Computed values

GeSi5C6 (space group #115) by DFT-PBEsol -> bulk modulus 215 GPa